chalcopyrite ZnGeP2 in I-42d / r2SCAN+rVV10 / calculated min. direct gap: 1.56 eV; vs lab value: smallest direct gap = 2.34 eV (chalcopyrite, 298 K, at Gamma)
Zn2SiTe4 in #121 / HSE06 / calculated min. direct gap: 2.37 eV
PbIn2S4 in #62 / HSE06 / calculated min. direct gap: 2.46 eV / calculated Eg (with SOC): 2.02 eV